Simulation summary

When GeSnY (Cmcm, orthorhombic) is calculated with r²SCAN, the plasma frequency is 5.20 eV, the rms Fermi velocity is 7.87 ×10⁵ m/s, the resistivity times mean free path is 15.6 ×10⁻¹⁶ Ω m², the lowest plasma frequency is 3.20 eV, the highest plasma frequency is 6.52 eV and the resistivity times mean free path along best axis is 10.5 ×10⁻¹⁶ Ω m².
We ran r²SCAN on La5Sc4Pt4 (I4/m) and found that its plasma frequency is 2.18 eV, its rms Fermi velocity is 2.13 ×10⁵ m/s, its resistivity times mean free path is 23.7 ×10⁻¹⁶ Ω m², its lowest plasma frequency is 2.12 eV, its highest plasma frequency is 2.28 eV and its resistivity times mean free path along best axis is 22.0 ×10⁻¹⁶ Ω m².
We ran r²SCAN on AlLaMg14 (P-6m2, hexagonal) and found that its plasma frequency is 3.68 eV, its rms Fermi velocity is 4.83 ×10⁵ m/s, its resistivity times mean free path is 20.7 ×10⁻¹⁶ Ω m², its lowest plasma frequency is 2.87 eV, its highest plasma frequency is 4.03 eV and its resistivity times mean free path along best axis is 17.8 ×10⁻¹⁶ Ω m².
When Ga7Zn3 (C2/m, monoclinic) is calculated with r²SCAN, the plasma frequency is 10.39 eV, the rms Fermi velocity is 14.7 ×10⁵ m/s, the resistivity times mean free path is 7.01 ×10⁻¹⁶ Ω m², the lowest plasma frequency is 10.06 eV, the highest plasma frequency is 10.64 eV and the resistivity times mean free path along best axis is 6.75 ×10⁻¹⁶ Ω m².